Si at the grain boundary of a Σ13 (510)[001] symmetric tilt bicrystal of bcc Mo, interstitial impurity, 1.32 impurity atoms per nm²
functional: PBEsol + Landauer transport
remark: the same calculation in r2SCAN missed its lab check on pure metals' clean boundaries; may not be converged
added area-specific resistance vs. the undoped boundary: 0.057 fΩ m²
area-specific resistance: 0.617 fΩ m²
mean electron reflectance: 44.0 %
area-normalised Landauer conductance, G/A: 0.7125 ×10¹⁵ S/m²

polar orthorhombic (Pca21) HfO2 with Al on 3.12% of the cation sites and F on 1.56% of the anion sites, stress-free, one quasi-random Hf31AlO63F cell, lowest unconstrained path found for polarization reversal in 32 formula units
functional: PBEsol
remark: not checked against measurements
polarization switching barrier: 62.2 meV per formula unit

uncovered (111) face of rhodium, C atom (in C4O4W; bonded to O and W, and to 3 Rh of the surface) of reacted W(CO)6 (split into C4O4W (on Rh) and 2 × CO (on Rh)), 1.01 nm⁻² coverage
functional: r2SCAN ΔSCF on r2SCAN+rVV10 geometries
remark: its lab check passed, but had no case like this; other products may be lower
binding energy Eb of the carbon 1s level with respect to the Fermi energy after calibration to one experimental line: 285.32 eV

adsorbed SiH3SiHSiH3 on silicon-terminated MoSi2(10-11) (hexagonal polymorph)
functional: RPBE//rev-vdW-DF2
remark: the same calculation in rev-vdW-DF2 missed its lab check; some starts fell apart, so it may be short-lived
energy of formation from SiH4(g) and H2(g): 0.00 eV

BH3 adsorbed on Ru(0001) precovered with 2.5 acac per nm², 1.59 nm² cell, acac: acetylacetonate
functional: RPBE//rev-vdW-DF2
remark: the same calculation in rev-vdW-DF2 missed its lab check on clean surfaces; the clean surface's cell may differ in width
ΔΔE_ads vs. clean surface (positive = weaker binding): 0.40 eV

the aqueous oxidation of the Ge-Ge bond of GeH(GeH3)(SiH3)-GeH3 (a cluster model of SiGe) by peracetic acid, 3 further explicit waters, etchant at 1 mol/L, one-step oxidation
functional: ωB97M-V/SMD//B3LYP-D4
remark: this method missed its lab check; probably too high, as this functional overestimates saddles with a long O-O bond
electronic energy of the transition state relative to the separated reactants (2 Ge-O bonds form, Ge-Ge breaks and O-O breaks): 100.1 kJ/mol

solid Ti(C5H10NO2)4 (C5H10NO2 has SMILES CCN(CC)C(=O)[O-]), ordered model of a disordered molecular solid, P21/c symmetry, primitive-cell Z = 4
functional: rev-vdW-DF2
remark: this method missed its lab check on differences between like compounds; a free molecule wasn't fully relaxed; this functional's sublimation energies depend on the pseudopotentials
sublimation energy at 0 K without ZPE: 204.8 kJ mol⁻¹
sublimation enthalpy at 298 K from the static energy with a −2RT correction: 199.9 kJ mol⁻¹
negative of the intermolecular contribution to the lattice energy (−U_inter): 217.2 kJ mol⁻¹
molecular relaxation energy (gas-phase minimum minus isolated molecule at its crystal geometry): -12.3 kJ mol⁻¹

second transition state in the aqueous cleavage of the Si-O bond of SiH(OH)2-OSiH3 (a cluster model of hydrogen silsesquioxane) by HF, 3 further explicit waters, etchant at 1 mol/L, associative path; at this point: H transfer
functional: ωB97M-V/SMD//B3LYP-D4
Wiberg bond order between the central Si and the leaving O: 0.44
IAO atomic charge at the Si centre: 1.68 e
IAO charge on the leaving O: -0.94 e